Within r2SCAN meta-GGA, YZr₂Co₂NiSb₃ (#156) is found to have a lattice contribution to the thermal conductivity at 300 K, maximized over direction (Boltzmann equation, r2SCAN functional) of 10.89 W/mK.
Hf₂ZrO₆ (#74) (temperature: 300) was studied in r2SCAN meta-GGA, where its lattice contribution to the thermal conductivity at 300 K, maximized over direction (Boltzmann equation, r2SCAN functional) equals 15.49 W/mK, its lattice contribution to the thermal conductivity at 300 K (directional average, single isotope per element, r2SCAN + BTE) equals 12.06 W/mK, its four-phonon scattering fraction for heat-carrying modes at 300 K from the Boltzmann transport equation with r2SCAN equals 7.9 %, its Λ_50 at 300 K (phonon BTE, r2SCAN) equals 36.0 nm, its r2SCAN phonon thermal conductivity in the a direction at 300 K from Boltzmann transport theory equals 14.95 W/mK and its lattice contribution to the thermal conductivity along b at 300 K (Boltzmann transport, r2SCAN meta-GGA) equals 15.49 W/mK.
Measurements on Mg2Sn (Fm-3m) find a thermal conductivity of 9.2 W/(m K) (antifluorite, 300 K). antifluorite magnesium stannide (temperature: 300) was studied in r²SCAN+rVV10, where its lattice contribution to the thermal conductivity at 300 K, maximized over direction (Boltzmann equation, r2SCAN functional) equals 8.64 W/mK, its lattice contribution to the thermal conductivity at 300 K (directional average, single isotope per element, r2SCAN + BTE) equals 9.20 W/mK, its four-phonon scattering fraction for heat-carrying modes at 300 K from the Boltzmann transport equation with r2SCAN equals 6.7 %, its Λ_50 at 300 K (phonon BTE, r2SCAN) equals 34.3 nm, its r2SCAN phonon thermal conductivity in the a direction at 300 K from Boltzmann transport theory equals 8.64 W/mK and its lattice contribution to the thermal conductivity along b at 300 K (Boltzmann transport, r2SCAN meta-GGA) equals 8.64 W/mK.
PbThMo₁₀Re₂Se₆S₁₀ (#2) was studied in r2SCAN meta-GGA, where its lattice contribution to the thermal conductivity at 300 K, maximized over direction (Boltzmann equation, r2SCAN functional) equals 1.64 W/mK.
Within r2SCAN meta-GGA, ZnAl₂SiN₄ (#31) (temperature: 300) is found to have a lattice contribution to the thermal conductivity at 300 K, maximized over direction (Boltzmann equation, r2SCAN functional) of 77.17 W/mK, a lattice contribution to the thermal conductivity at 300 K (directional average, single isotope per element, r2SCAN + BTE) of 72.45 W/mK, a four-phonon scattering fraction for heat-carrying modes at 300 K from the Boltzmann transport equation with r2SCAN of 2.6 %, a Λ_50 at 300 K (phonon BTE, r2SCAN) of 616.2 nm, a r2SCAN phonon thermal conductivity in the a direction at 300 K from Boltzmann transport theory of 71.20 W/mK and a lattice contribution to the thermal conductivity along b at 300 K (Boltzmann transport, r2SCAN meta-GGA) of 61.23 W/mK.
Within r²SCAN+rVV10, OsMo2Te4 (P-1) (temperature: 300, grain: 20) is found to have a lattice contribution to the thermal conductivity at 300 K, maximized over direction (Boltzmann equation, r2SCAN functional) of 7.90 W/mK, a lattice contribution to the thermal conductivity at 300 K (directional average, single isotope per element, r2SCAN + BTE) of 7.58 W/mK, a four-phonon scattering fraction for heat-carrying modes at 300 K from the Boltzmann transport equation with r2SCAN of 1.8 %, a Λ_50 at 300 K (phonon BTE, r2SCAN) of 161.3 nm, a r2SCAN phonon thermal conductivity in the a direction at 300 K from Boltzmann transport theory of 7.40 W/mK and a lattice contribution to the thermal conductivity along b at 300 K (Boltzmann transport, r2SCAN meta-GGA) of 7.46 W/mK.
Ag₂AuGe₂Si₃P₆ (#121) (temperature: 300) was studied in r2SCAN meta-GGA, where its lattice contribution to the thermal conductivity at 300 K, maximized over direction (Boltzmann equation, r2SCAN functional) equals 0.75 W/mK, its lattice contribution to the thermal conductivity at 300 K (directional average, single isotope per element, r2SCAN + BTE) equals 0.75 W/mK, its four-phonon scattering fraction for heat-carrying modes at 300 K from the Boltzmann transport equation with r2SCAN equals 22.6 %, its Λ_50 at 300 K (phonon BTE, r2SCAN) equals 6.8 nm, its r2SCAN phonon thermal conductivity in the a direction at 300 K from Boltzmann transport theory equals 0.74 W/mK and its lattice contribution to the thermal conductivity along b at 300 K (Boltzmann transport, r2SCAN meta-GGA) equals 0.74 W/mK.
Within r²SCAN+rVV10, SnGeS2 (P21/m) is found to have a lattice contribution to the thermal conductivity at 300 K, maximized over direction (Boltzmann equation, r2SCAN functional) of 4.64 W/mK.